First-principles data

TASK on r2SCAN geometries predicts that 3C-SiC (F-43m) with Al on 0.926% of the Si sites (4.5×10²⁰ cm⁻³) (periodic array of neutral dopants, at the undoped r2SCAN lattice, no spin-orbit coupling) (remark: not checked against measurements) has a ratio of doped to pristine band group velocity at the Fermi level, with supercell folding corrected for of 0.94, an unfolded spectral weight at the Fermi level of 83 %, a proportion of the band's wavefunction weight on Al sites at E = E_F of 1.4 % and a band weight on replaced host atom (undoped, at FS) of 0.2 %.